Simulation summary

r²SCAN predicts that a self-localized hole in triclinic Nb2MoO8 (No. 1) has an EST of 0.41 eV, a level position above the VBM of 1.47 eV, a strain energy of the distorted lattice of 1.06 eV and a barrier height for site-to-site hopping of 0.23 eV.
r2SCAN+rVV10 gives a self-localized hole in orthorhombic AuAlTe2 (No. 72) (remark: no self-trapped carrier was found) an EST of 0.00 eV.
r²SCAN predicts that an excess electron self-trapped as a small polaron in tetragonal Sr2GaTaO6 (No. 87) has an EST of 0.56 eV, a depth of the level below the bottom of the conduction band of 1.58 eV and a strain energy of the distorted lattice of 1.02 eV.
r²SCAN gives a self-localized hole in monoclinic Ca2Ta2O7 (No. 12) an EST of 0.75 eV, a level position above the VBM of 2.12 eV, a strain energy of the distorted lattice of 1.37 eV and a barrier height for site-to-site hopping of 0.43 eV.
r2SCAN+rVV10 predicts that an excess electron self-trapped as a small polaron in chalcopyrite AgGaTe2 (remark: no self-trapped carrier was found) has an EST of 0.00 eV.
r²SCAN predicts that an excess electron self-trapped as a small polaron in tetragonal Be2SnGeP4 (No. 82) (remark: no self-trapped carrier was found) has an EST of 0.00 eV.
r2SCAN+rVV10 gives an excess electron self-trapped as a small polaron in trigonal SnB2O3F2 (No. 157) an EST of 0.71 eV, a depth of the level below the bottom of the conduction band of 1.99 eV, a strain energy of the distorted lattice of 1.28 eV and a barrier height for site-to-site hopping of 0.08 eV.
r2SCAN+rVV10 predicts that a self-localized hole in tetragonal Ag2GaAlTe4 (No. 82) (remark: no self-trapped carrier was found) has an EST of 0.00 eV.